Calculations on Co6 Hf4 Li1 Mg3 (Pm, #6) with r2SCAN yield a density of 8.728 g/cm³, a mean distance to the nearest neighbour of 2.561 Å, a lattice constant a of 7.316 Å, a lattice constant b of 4.278 Å, a lattice constant c of 7.407 Å and a β of the conventional cell of 109.6 °.
Calculations on Ce2 Co1 Ge1 (P21/m, #11) with PBEsol yield a density of 8.347 g/cm³, a mean distance to the nearest neighbour of 2.581 Å, a lattice constant a of 5.911 Å, a lattice constant b of 3.774 Å, a lattice constant c of 7.811 Å and a β of the conventional cell of 109.9 °.
With r2SCAN, we obtain for Mg3 O6 W1 (R3, #146) a density of 5.589 g/cm³, a mean distance to the nearest neighbour of 1.956 Å, a lattice constant a of 5.124 Å, a lattice constant c of 13.83 Å and a mean distance from the W site to its 6 nearest neighbours of 1.933 Å.
Calculations on Pt1 S4 Sn1 (C2/m, #12) with r²SCAN+rVV10 yield a density of 5.841 g/cm³, a mean distance to the nearest neighbour of 2.423 Å, a lattice constant a of 11.40 Å, a lattice constant b of 3.607 Å, a lattice constant c of 6.222 Å and a β of the conventional cell of 100.9 °.
Calculations on YFe2NiGa4 (R-3m) with r2SCAN yield a density of 7.087 g/cm³, a mean distance to the nearest neighbour of 2.557 Å, a lattice constant a of 4.076 Å and a mean distance from the Fe site to its 10 nearest neighbours of 2.644 Å.
Calculations on CdAl2GeO6 (P-3m1) with r²SCAN+D3(BJ) yield a density of 5.033 g/cm³, a mean distance to the nearest neighbour of 1.853 Å, a lattice constant a of 3.011 Å, a lattice constant c of 14.08 Å and a mean distance from the Cd site to its 6 nearest neighbours of 2.248 Å.
Calculations on ZnV2O4 (R3m) (spins alternating (11-20) planes) with PBEsol (remark: doubtful: a label or description may not fit the structure that was computed) yield a density of 5.462 g/cm³ and a mean distance to the nearest neighbour of 1.921 Å. Experiment gives ZnV2O4 (spinel, Fd-3m) a density of 5.17 g/cm³ (X-ray density).
Calculations on Se8 Sn3 Zr1 (P-3m1, #164) with r²SCAN+D3(BJ) yield a density of 5.697 g/cm³, a mean distance to the nearest neighbour of 2.707 Å, a lattice constant a of 7.647 Å, a lattice constant c of 6.211 Å and a mean distance from the Zr site to its 6 nearest neighbours of 2.712 Å.
Calculations on Mg2CdZnTe4 (Pmm2) with HSE06 yield a density of 4.655 g/cm³ and a mean distance to the nearest neighbour of 2.756 Å.
With r2SCAN, we obtain for Ca8 Cd1 Ga1 Zn6 (Cmmm, #65) a density of 3.741 g/cm³, a mean distance to the nearest neighbour of 3.169 Å and a mean distance from the Ga site to its 8 nearest neighbours of 3.162 Å.
With r²SCAN+D3(BJ), we obtain for PbH3BrClF (Pnma) a density of 3.891 g/cm³, a mean distance to the nearest neighbour of 1.929 Å, a lattice constant a of 10.62 Å, a lattice constant b of 6.938 Å, a lattice constant c of 7.984 Å and a mean distance from the Pb site to its 3 nearest neighbours of 1.737 Å.
Calculations on Al5 Co1 Rh2 W2 (P1, #1) (Cm order) with r2SCAN yield a density of 9.209 g/cm³ and a mean distance to the nearest neighbour of 2.513 Å.
With r2SCAN, we obtain for O6 Si2 Sn1 (C222, #21) a density of 3.091 g/cm³, a mean distance to the nearest neighbour of 1.646 Å, a lattice constant a of 5.188 Å, a lattice constant b of 9.558 Å, a lattice constant c of 5.869 Å and a mean distance from the Sn site to its 4 nearest neighbours of 1.923 Å.
Calculations on Hf1 Rh1 Sn1 (Pnma, #62) with r2SCAN yield a density of 11.57 g/cm³, a mean distance to the nearest neighbour of 2.710 Å, a lattice constant a of 6.854 Å, a lattice constant b of 4.257 Å, a lattice constant c of 7.875 Å and a mean distance from the Sn site to its 9 nearest neighbours of 2.854 Å.
With r2SCAN, we obtain for Co1 Ir4 Ta3 (P4/mmm, #123) a density of 18.77 g/cm³, a mean distance to the nearest neighbour of 2.721 Å, a lattice constant a of 2.853 Å, a lattice constant c of 14.90 Å and a mean distance from the Co site to its 12 nearest neighbours of 2.688 Å.
Calculations on Ag2 Mg1 Sn1 Te4 (Fmm2, #42) with HSE06 yield a density of 5.352 g/cm³ and a mean distance to the nearest neighbour of 2.787 Å.